Σ29 (520)[001] symmetric tilt grain boundary in fluorite NiSi2; RPBE (remark: not checked against measurements; a lower structure may exist; may depend on the cell's size); grain boundary energy 0.870 J/m2
the Σ11 (113)[1-10] symmetric tilt grain boundary in fcc Au; RPBE (remark: the same calculation in r2SCAN missed its lab check; sensitive to the k-points); grain boundary energy 0.109 J/m2
asymmetric Σ3 [1$\bar{1}$0] tilt boundary joining the (552) and (112) planes of two body-centred cubic tungsten grains; RPBE (remark: the same calculation in r2SCAN missed its lab check); grain boundary energy 2.151 J/m2
the (211) twin boundary in rutile TiO2; hybrid DFT (HSE06) (remark: not checked against measurements; may depend on the cell's size); grain boundary energy 0.685 J/m2
(30$\bar{3}$4) twin interface in TaN (WC type); DFT-PBEsol (remark: not checked against measurements; a lower structure may exist); grain boundary energy 2.594 J/m2
symmetric tilt grain boundary in hcp Hf with tilt axis [1$\bar{1}$00] and grain boundary plane (11$\bar{2}$5); DFT (r2SCAN) (remark: this method missed its lab check; a lower structure may exist; may depend on the cell's size); grain boundary energy 0.902 J/m2; excess volume divided by interface area, δV 0.15 angstrom
asymmetric 40.5° grain boundary (5 -14 3)/(-5 -13 6) (Σ23) in L12 Al3Sc; DFT (r2SCAN) (remark: not checked against measurements); grain boundary energy 1.17 J/m2
Σ9 (114)[1$\bar{1}$0] symmetrical tilt grain boundary of face-centred cubic Ag; RPBE (remark: the same calculation in r2SCAN missed its lab check; a lower structure may exist; may depend on the cell's size); grain boundary energy 0.278 J/m2
[1$\bar{1}$00]-tilt (22$\bar{4}$3) symmetric grain boundary in hexagonal close-packed rhenium; DFT-PBEsol (remark: the same calculation in r2SCAN missed its lab check; may depend on the cell's size); grain boundary energy 1.736 J/m2
(41$\bar{5}$1) twin interface in WC-type MoP; DFT (r2SCAN) (remark: not checked against measurements); grain boundary energy 1.917 J/m2; excess volume divided by interface area, δV 0.19 angstrom
Σ61 (650)[001] symmetric tilt grain boundary in fcc Al; DFT-PBEsol (remark: the same calculation in r2SCAN missed its lab check); grain boundary energy 0.349 J/m2
(111) twin plane in monoclinic HfO$_2$; DFT (r2SCAN) (remark: not checked against measurements); grain boundary energy 1.051 J/m2; V$_{exc}$/A 0.11 angstrom
the asymmetric 35° grain boundary (4 -7 7)/(-8 -3 3) in D022 Al3Ti; DFT-PBEsol (remark: not checked against measurements); grain boundary energy 1.44 J/m2
C11b WSi$_2$ (7 $\bar{5}$ 10)/(3 $\bar{1}$ 22) 64° asymmetric grain boundary; DFT (r2SCAN) (remark: not checked against measurements; a lower structure may exist); grain boundary energy 2.43 J/m2
MgO (B1) Σ17[001](530) STGB; DFT-PBEsol (remark: not checked against measurements; a lower structure may exist); grain boundary energy 1.812 J/m2
Σ27 (115)[1-10] symmetric tilt grain boundary in rock-salt TaC; DFT-PBEsol (remark: not checked against measurements); grain boundary energy 2.135 J/m2
[1$\bar{1}$0] asymmetric tilt boundary Σ9(111)/($\bar{1}$$\bar{1}$5) of fcc Cu; DFT (r2SCAN) (remark: this method missed its lab check; a lower structure may exist); grain boundary energy 0.731 J/m2; excess volume divided by interface area, δV 0.14 angstrom
(401) TB in β-Ga$_2$O$_3$; DFT (r2SCAN) (remark: not checked against measurements); grain boundary energy 0.996 J/m2; V$_{exc}$/A 0.37 angstrom
the Σ7 (321)[-111] symmetric tilt grain boundary in rock-salt TiN; RPBE (remark: not checked against measurements); grain boundary energy 2.130 J/m2
asymmetric 43.1° grain boundary (3 -15 5)/(13 -9 3) (Σ37) in CsCl-type RuAl; DFT (r2SCAN) (remark: not checked against measurements); grain boundary energy 1.73 J/m2
Σ41 (443)[1-10] symmetric tilt grain boundary in bcc Ta; DFT-PBEsol (remark: the same calculation in r2SCAN missed its lab check; may depend on the cell's size); grain boundary energy 1.456 J/m2
Σ25 (710)[001] symmetric tilt CSL boundary in FCC iridium; DFT-PBEsol (remark: the same calculation in r2SCAN missed its lab check); grain boundary energy 2.035 J/m2
Σ11 (113)[1-10] symmetric tilt grain boundary in CsCl-type NiAl; RPBE (remark: not checked against measurements); grain boundary energy 0.952 J/m2
sigma-3 asymmetric tilt grain boundary (441)/(225) with tilt axis [1$\bar{1}$0] in fcc Rh; DFT (r2SCAN) (remark: this method missed its lab check); grain boundary energy 0.733 J/m2; excess volume divided by interface area, δV 0.17 angstrom
the asymmetric 48.2° grain boundary (5 -7 1)/(-1 -1 1) (Σ15) in fluorite PtAl2; DFT-PBEsol (remark: not checked against measurements); grain boundary energy 0.74 J/m2
Σ43 (335)[1-10] symmetric tilt grain boundary in diamond-cubic C; hybrid DFT (HSE06) (remark: not checked against measurements); grain boundary energy 2.197 J/m2
the Σ13 (431)[-111] symmetric tilt grain boundary in diamond-cubic Ge; DFT-PBEsol (remark: not checked against measurements); grain boundary energy 0.431 J/m2
[1$\bar{2}$10]-tilt (10$\bar{1}$1) symmetric grain boundary in hexagonal close-packed titanium; RPBE (remark: the same calculation in r2SCAN missed its lab check; sensitive to the k-points); grain boundary energy 0.132 J/m2
Σ9 (552)/(-1-12)[1-10] asymmetric tilt grain boundary in CsCl-type IrAl; DFT (r2SCAN) (remark: not checked against measurements); grain boundary energy 1.64 J/m2; excess volume divided by interface area, δV 0.49 angstrom
the (33-64)[1-100] symmetric tilt grain boundary in hcp Ru; DFT-PBEsol (remark: the same calculation in r2SCAN missed its lab check; a lower structure may exist; may depend on the cell's size); grain boundary energy 2.243 J/m2
the Σ59 (7-13)[11-2] symmetric tilt grain boundary in rock-salt ZrN; DFT (r2SCAN) (remark: not checked against measurements); grain boundary energy 2.276 J/m2; excess volume divided by interface area, δV 0.70 angstrom
asymmetric 45.0° tilt grain boundary about [110], (-2 2 7)/(-5 5 3) in bcc Mo; DFT-PBEsol (remark: not checked against measurements); grain boundary energy 2.2 J/m2